Simulation summary

crystal, symmetry, case, method, "r²SCAN intraband plasma frequency with spin-orbit coupling correction, if any [eV]"
Ir2Si, Fm-3m, spin-orbit: if heavy, "the bands' velocities (r2SCAN, with PBEsol's spin-orbit correction)", 8.29
CsSc4SbS4, "P-6m2, No. 187", spin-orbit: if heavy, "the bands' velocities (r2SCAN, with PBEsol's spin-orbit correction)", 2.87
OsIr3Al4, R-3m, -, "the bands' velocities (r2SCAN, with PBEsol's spin-orbit correction)", 5.36
TaV3B6, "Amm2, No. 38", spin-orbit: if heavy, "the bands' velocities (r2SCAN, with PBEsol's spin-orbit correction)", 4.40
YTh2As2Se, "Immm, No. 71", spin-orbit: if heavy, "the bands' velocities (r2SCAN, with PBEsol's spin-orbit correction)", 4.80
LuScSb2, "R-3m, No. 166", spin-orbit: if heavy, "the bands' velocities (r2SCAN, with PBEsol's spin-orbit correction)", 2.45
ScTe2, P-3m1, spin-orbit: if heavy, "the bands' velocities (r2SCAN, with PBEsol's spin-orbit correction)", 3.56
TaW3N, "P4/nmm, No. 129", spin-orbit: if heavy, "the bands' velocities (r2SCAN, with PBEsol's spin-orbit correction)", 3.96
Zr5Sn3O, "P63/mcm, No. 193", spin-orbit: if heavy, "the bands' velocities (r2SCAN, with PBEsol's spin-orbit correction)", 2.77
PtAlGe, "F-43m, No. 216", spin-orbit: if heavy, "the bands' velocities (r2SCAN, with PBEsol's spin-orbit correction)", 6.32
Mo3Re2C4, R3m, spin-orbit: if heavy, "the bands' velocities (r2SCAN, with PBEsol's spin-orbit correction)", 4.19
Sc3Sb2Te, P63/mmc, spin-orbit: if heavy, "the bands' velocities (r2SCAN, with PBEsol's spin-orbit correction)", 2.76